SnPtS<sub>4</sub> (No. 156), N incorporated on the S sublattice (N<sub>S</sub>) (site 2 of 4), x_N = 25% / PBE+D3(BJ) (remark: doubtful) / total magnetic moment per cell: 0.471 μB / largest local magnetic moment (spin contribution): 0.169 μB
Al<sub>4</sub>As<sub>3</sub>Sb (No. 8), neutral missing Al atom (v<sub>Al</sub>) (site 4 of 4), +1.2% biaxial strain in the (10-10) plane of the ordered structure, 32-atom supercell / DFT-PBEsol (remark: doubtful) / total magnetic moment per cell: 0.082 μB / largest local magnetic moment (spin contribution): 0.009 μB